compound & space group & system & theory & result & measured \\
\hline
Ti-Be-Bi compound Ti$_6$BeBi$_2$ & P$\bar{6}$2m & - & r²SCAN & calculated E$_{gap}$ 0.00 eV & - \\
Ca2Ir2O7 & Fd-3m & compare: mixture & PBEsol against the same mixture relaxed again & PBEsol decomposition energy ΔE$_{decomp}$ (compound minus competing-phase mixture) -25 meV per atom & - \\
ZrAg$_2$TeO$_6$ & R$\bar{3}$ & - & HSE & calculated E$_g$^dir 3.58 eV & - \\
aluminum vanadium oxide AlVO$_3$ & R$\bar{3}$ & - & HSE & B (HSE06) 243 GPa; modulus of rigidity from HSE06 117.3 GPa; Young's modulus calculated with HSE06 303 GPa & - \\
MnFe2Co3 & P4/mmm & - & r²SCAN & maximum magnetic moment on an individual atom 3.34 μB; μ$_{0M}$ 2.36 T; absolute value of the spin polarization at E$_F$ 78 %; energy advantage of parallel spin alignment over the best alternative arrangement 183 meV per magnetic atom & - \\
Mn5Si3-type Zr$_5$Si$_3$ & P6$_3$/mcm & - & r²SCAN & magnetic moment per atom 0.00 μ_B/atom & - \\
MnCo5Zn4 & P4/mmm & - & r²SCAN & average volume per atom 12.0 Å^3/atom & - \\
rock-salt caesium hydride & - & - & r²SCAN & D$_{calc}$ 3.43 g cm⁻³; cohesive energy E$_c$ 1.77 eV atom⁻¹ & density = 3410 kg/m³, or 3.41 g/cm³ (298 K), cohesive energy = 82.7 kcal/mol, or 1.79 eV per atom (298 K) \\
Sr2ZnN2 & I4/mmm & - & diffusion Monte Carlo on cohesion (with LDA's fixed nodes, against r2SCAN+rVV10) & cohesive energy correction ΔE$_{coh}$ from diffusion quantum Monte Carlo -0.42 eV atom⁻¹ & - \\
nickel palladium germanide NiPdGe & P4/nmm & - & the relaxation of a second structure type (r2SCAN) & change in DFT band gap on going to the half-Heusler structure 0.00 eV; ΔV/V$_{initial}$ (initial phase → half-Heusler) 10.5 % & - \\
erbium manganese germanide ErMn$_2$Ge$_2$ & I4/mmm & - & r²SCAN & shear modulus G 50 GPa; Young's modulus 125 GPa & - \\
rubidium telluride Rb$_2$Te$_2$ & Pbam & - & HSE & calculated E$_{gap}$ 1.64 eV & - \\
nickel aluminum tungsten oxide NiAlW$_2$O$_8$ & P2 & - & r2SCAN+U & bulk modulus K 201 GPa & - \\
CsAl$_3$Se$_8$O$_{21}$ & P$\bar{6}$2c & - & r2SCAN+rVV10 & magnetic moment per atom 0.00 μ_B/atom & - \\
barium tantalum oxide Ba$_3$Ta$_4$O$_{12}$ & P$\bar{6}$m2 & - & derived from the RPA on formation and cohesion (on r2SCAN's orbitals) & RPA-calculated energy of formation per atom of oxygen -4.86 eV & - \\
diamond cubic elemental silicon & Fd$\bar{3}$m & - & HSE & calculated E$_{gap}$ 1.14 eV & band gap = 1.11 eV (300 K) \\